{"compound": "Zn2Sn2P3As", "space_group": "C2", "method": "HSE06", "computed widest gap near the Fermi level [eV]": 1.447, "computed gap between filled and empty levels [eV]": 1.447}
{"compound": "cubic perovskite CsMnCl₃", "method": "r2SCAN", "computed widest gap near the Fermi level [eV]": 3.870, "computed gap between filled and empty levels [eV]": 3.870}
{"compound": "ilmenite-type NiTiO₃", "method": "DD-PBE0", "remark": "not the ground state", "computed widest gap near the Fermi level [eV]": 2.925, "computed gap between filled and empty levels [eV]": 2.925, "largest spin moment on one atom [μB]": 1.659, "observed": "ordered moment 2.3 μB (for Ni, neutron diffraction)"}
{"compound": "Ca2SnS4", "space_group": "Ama2", "method": "HSE06", "computed widest gap near the Fermi level [eV]": 3.603, "computed gap between filled and empty levels [eV]": 3.603, "observed": "Ca2SnS4 (orthorhombic): band gap 2.32 eV"}
{"compound": "trigonal Sc₂GaAl₃N₆", "space_group": "P3m1, trigonal", "system": "S substitutional on N (site 5 of 6), 1 in 24", "method": "HSE06", "computed widest gap near the Fermi level [eV]": 2.103, "computed gap between filled and empty levels [eV]": 0.000}
{"compound": "monoclinic ordered Mg₀.₂Cd₀.₂Zn₀.₆O", "space_group": "Cm, monoclinic", "system": "neutral Zn-site vacancy (site 2 of 3), 30-atom cell", "method": "AM05", "computed widest gap near the Fermi level [eV]": 1.098, "computed gap between filled and empty levels [eV]": 0.000}
{"compound": "trigonal HfZr₂SnS₈", "space_group": "P3m1, trigonal", "system": "Sb substitutional on S (site 1 of 8), 1 in 24", "method": "HSE06+D3(BJ)", "remark": "doubtful", "computed widest gap near the Fermi level [eV]": 0.385, "net spin moment of the cell [μB]": 0.000, "largest spin moment on one atom [μB]": 0.000}
{"compound": "trigonal MgI₂", "space_group": "P3m1, trigonal", "system": "Te substitutional on I (site 3 of 6), 1 in 24", "method": "TPSSh", "computed widest gap near the Fermi level [eV]": 3.064, "computed gap between filled and empty levels [eV]": 0.000, "net spin moment of the cell [μB]": 1, "largest spin moment on one atom [μB]": 0.489}
{"compound": "tetragonal Al₂SSe₂", "space_group": "I4₁md, tetragonal", "method": "r2SCAN50", "computed widest gap near the Fermi level [eV]": 6.061, "computed gap between filled and empty levels [eV]": 6.061}
{"compound": "orthorhombic ordered Ga₀.₇₅Al₀.₂₅As₀.₈₇₅Sb₀.₁₂₅", "space_group": "Pmm2, orthorhombic", "method": "HSE06", "computed widest gap near the Fermi level [eV]": 1.354, "computed gap between filled and empty levels [eV]": 1.354}
{"compound": "O2I", "space_group": "P21/c", "system": "neutral I vacancy (4-fold site), 24-atom cell", "method": "HSE06+D3(BJ)", "remark": "doubtful", "computed widest gap near the Fermi level [eV]": 1.778}
{"compound": "akimotoite (MgSiO3)", "space_group": "R-3", "system": "Br substituting for O, 16.7% Br", "method": "DD-PBE0", "computed widest gap near the Fermi level [eV]": 2.947, "computed gap between filled and empty levels [eV]": 2.947, "net spin moment of the cell [μB]": 1, "largest spin moment on one atom [μB]": 0.277, "observed": "undoped MgSiO3 (enstatite, Pbca): band gap 8.8 eV (300 K, normal-incidence specular reflectance)"}